Simulation summary

## OH-terminated amorphous SiO2 (4.1 OH nm⁻²), band of the Hf-N stretch of N bonded to two C and Hf (mixed with the rock of CH3 bonded to C; skeletal bend at N bonded to two C and Hf; the higher in wavenumber of 2 such; one mode per cell) at the reacting site before the step O-H* + O-Hf(NEtMe)3* → (O)2Hf(NEtMe)2* + HNEtMe (earlier: Hf(NEtMe)4 binds at O-H and loses NEtMe as HNEtMe), 1.5 nm² per periodic cell
r2SCAN+rVV10 results
remark: not checked against measurements; one small patch, and a learned potential made the glass
IR band intensity per simulation cell (electric field along the surface normal): 14 km/mol

## (0001)-oriented β-Si3N4 with 6.0 NH2 and 6.0 NH surface species per nm², band of the rock of SiH3 bonded to N (mixed with the skeletal bend at Si bonded to four N; the higher in wavenumber of 2 such; one mode per cell) at the reacting site after the step N-H* + SiH3(NiPr2) → N-SiH3* + HNiPr2, 1.5 nm² per periodic cell
PBEsol results
remark: not checked against measurements; the product may have lower forms
IR band intensity per simulation cell (electric field along the surface normal): 19 km/mol

## hydroxylated α-Al2O3(0001), with 15.3 bridging OH per nm², band of the O-Si stretch of SiH2 bonded to Cl and O (one mode per cell) at the reacting site after the step O-H* + SiH2Cl2 → O-SiH2Cl* + HCl, 1.4 nm² cell
PBEsol results
remark: not checked against measurements; the product may have lower forms; rough, from few k-points
IR band intensity per simulation cell (sum over both field directions parallel to the surface): 11 km/mol

## clean (0001) surface of ruthenium, band of the in-plane vibration of H bonded to three Ru (the higher in wavenumber of 2 such; one mode per cell) at the reacting site before the step Me* + H* → CH4 (earlier: CH4 dissociates at a bond to H), 1.0 nm² per periodic cell
rev-vdW-DF2 results
remark: not checked against measurements
IR band intensity per simulation cell (electric field along the surface normal): 0.1 km/mol

## H-capped (001) face of silicon with 2×1 periodicity, band of the Si-H stretch of SiH bonded to three Si (2 modes per cell) at the reacting site before the step BH3(g) + H* → BH2* + H2(g) (at a surface Si atom), 2.4 nm² per periodic cell
rev-vdW-DF2 results
remark: not checked against measurements
IR band intensity per simulation cell (electric field along the surface normal): 34 km/mol

## hydroxyl-terminated monoclinic HfO2(-111) with 2.3 terminal and 2.3 bridged OH per nm², band of the bend of OH bonded to two Hf (the 3rd highest in wavenumber of 5 such; one mode per cell) at the reacting site after the step O-H* + HfCl4 → O-HfCl3* + HCl, 1.3 nm² per periodic cell
rev-vdW-DF2 results
remark: not checked against measurements; the product may have lower forms
IR band intensity per simulation cell (electric field along the surface normal): 64 km/mol

## otherwise H-covered Ge(110), band of the Ge-H stretch of GeH bonded to three Ge (one mode per cell) at the reacting site before the step PH3(g) → PH2* + H* (at two bonded surface atoms (bare Ge and bare Ge)), 1.4 nm² cell
PBEsol results
remark: not checked against measurements
IR band intensity per simulation cell (electric field along the surface normal): 15 km/mol

## bare AlN(10-10), band of the skeletal bend at Al bonded to four N (mixed with the antisymmetric Al-N stretch of N bonded to three Al and Si; skeletal bend at Si bonded to three C and N; the lower in wavenumber of 2 such; one mode per cell) at the reacting site after the step SiMe3(NMe2) → SiMe3* + NMe2*, 0.9 nm² cell
rev-vdW-DF2 results
remark: not checked against measurements; the product may have lower forms
IR band intensity per simulation cell (electric field along the surface normal): 1.4 km/mol